Q: What does DFT (PBEsol) give for NiRh$_{4}$ (space group R$\bar{3}$m)?
A: The formation energy from the elements is 0.0 eV per atom.

Q: What does HSE06 hybrid DFT give for LaIrPd (space group Imma) (remark: without LO-TO splitting)?
A: The maximum zone-center phonon frequency (no LO-TO splitting) is 232 cm-1.

Q: What does rVV10 give for CoFePt$_{2}$ (space group Pmmm)?
A: The orbital contribution to the magnetic moment of the most magnetic element is 0.078 μB, the Poisson's ratio (Hill) is 0.307, the v$_{L}$ (polycrystal) is 4.630 km s⁻¹, the speed of sound (shear waves, polycrystal) is 2.441 km s⁻¹ and the θ$_{D}$ from the mean sound velocity is 336.2 K.

Task: estimate the DFT (PBEsol) result for AlAuCu$_{2}$ (space group P4/mmm).
Answer: average DOS within approximately ±0.2 eV of the Fermi level 0.299 states/eV per atom, average Fermi velocity 10.58 10⁵ m/s, Voigt–Reuss–Hill shear modulus 49.69 GPa, isotropic Young's modulus in the Voigt–Reuss–Hill (VRH) scheme 134.8 GPa, elastic constant C$_{11}$ 193.3 GPa and elastic constant C$_{12}$ 144.5 GPa

Task: estimate the r2SCAN meta-GGA result for Ag$_{5}$FI$_{4}$ (space group I4/mmm).
Answer: formation energy from the elements -0.5 eV per atom

Task: estimate the r2SCAN meta-GGA result for CdF$_{4}$H$_{2}$ (space group C2/m) (pressurized to 2.5 GPa).
Answer: hole conductivity effective mass (directional harmonic mean) 3.266 m_e

Q: What does DFT (PBEsol) give for Cs$_{3}$CuGe$_{4}$ (space group Pmmn)?
A: The hole conductivity effective mass (directional harmonic mean) is 0.430 m_e, the Voigt–Reuss–Hill shear modulus is 9.68 GPa, the isotropic Young's modulus in the Voigt–Reuss–Hill (VRH) scheme is 24.69 GPa, the Poisson's ratio (Hill) is 0.276 and the v$_{L}$ (polycrystal) is 2.611 km s⁻¹.

Task: estimate the DFT (PBEsol) result for Li2GeS3 (space group Imm2).
Answer: strong-absorption edge at α = 10 × 10⁴ cm⁻¹ 3.329 eV, spectral reflectance at 589 nm 19.69 %, refractive index at a wavelength of 589 nm 2.588, extinction coefficient at 589 nm 0.125, refractive index at a wavelength of 193 nm 2.292 and extinction coefficient at 193 nm 1.697

Q: What does rMS-RPBEl give for Hf$_{2}$Se$_{6}$Ti (space group R$\bar{3}$) (remark: doubtful: it includes the strain energy of another functional's geometry)?
A: The formation energy from the elements is -1.2 eV per atom.

Q: What does r2SCAN meta-GGA give for AgCa$_{4}$Pt (space group C2/c) (+2.4% isotropic strain within the (001) plane)?
A: The longest Pt–neighbour distance in the first coordination sphere is 3.361 Å and the lattice strain perpendicular to the (001) planes is -1.489 %.

Q: What does r2SCAN meta-GGA give for STeY$_{2}$ (space group R3m)?
A: The average volume per atom is 25 Å³/atom.

Task: estimate the r2SCAN meta-GGA result for Al$_{4}$Co$_{3}$Ni$_{5}$ (space group P3m1).
Answer: calculated E$_{gap}$ 0.0 eV

Q: What does DFT-LDA give for BaPb2Te3 (space group P-3m1)?
A: The average volume per atom is 35 Å³/atom.

Q: What does r2SCAN meta-GGA give for Au$_{2}$In$_{3}$Sn$_{2}$ (space group I4mm) (remark: doubtful: it includes the strain energy of another functional's geometry)?
A: The formation energy from the elements is 0.0 eV per atom.

Q: What does DFT-LDA give for Ba3Al2In4 (space group C2/m) (at 6 GPa)?
A: The calculated E$_{gap}$ is 0.0 eV.

Task: estimate the rev-vdW-DF2 result for Hg$_{4}$SSe$_{3}$ (space group P$\bar{1}$).
Answer: strong-absorption edge at α = 10 × 10⁴ cm⁻¹ 1.949 eV, refractive index at a wavelength of 589 nm 4.269, extinction coefficient at 589 nm 0.748, refractive index at a wavelength of 193 nm 0.974 and extinction coefficient at 193 nm 1.717

Task: estimate the DFT (PBEsol) result for AlCa$_{2}$Zn$_{7}$ (space group P$\bar{4}$m2).
Answer: calculated E$_{gap}$ 0.0 eV

Task: estimate the DFT (PBEsol) result for Hg$_{2}$SSnTe$_{2}$ (space group P3m1).
Answer: average volume per atom 32 Å³/atom

Q: What does GLLB-SC give for PtS$_{8}$Sn$_{2}$Zr (space group P3m1) (under uniaxial strain of +2% in the [1$\bar{1}$00] direction)?
A: The calculated E$_{g}$^dir is 2.014 eV.

Task: estimate the r2SCAN meta-GGA result for IrLa$_{6}$O$_{12}$ (space group R$\bar{3}$).
Answer: total magnetic moment per atom 0.2 Bohr magnetons per atom

Q: What does optPBE-vdW give for Al$_{3}$Cu$_{3}$NbNi$_{3}$Ti$_{2}$ (space group Imm2) (pressurized to 10 GPa)?
A: The average DOS within approximately ±0.4 eV of the Fermi level is 0.364 states/eV per atom.

Q: What does TM give for Sc$_{3}$Zn$_{5}$ (space group Cmmm) (remark: doubtful: it includes the strain energy of another functional's geometry)?
A: The formation energy from the elements is -0.3 eV per atom.

Task: estimate the HSE06 hybrid DFT result for FeNiPt$_{2}$ (space group P4/mmm) (+1.5% isotropic strain within the (001) plane).
Answer: average DOS within approximately ±0.2 eV of the Fermi level 0.256 states/eV per atom, spin polarisation in the vicinity of the Fermi level -42.39 % and largest on-site spin moment 3.748 μB

Q: What does PET-OMat-S (machine-learned potential) give for Co$_{3}$Ge$_{4}$La$_{2}$Ru (space group P$\bar{4}$m2)?
A: The average volume per atom is 18 Å³/atom.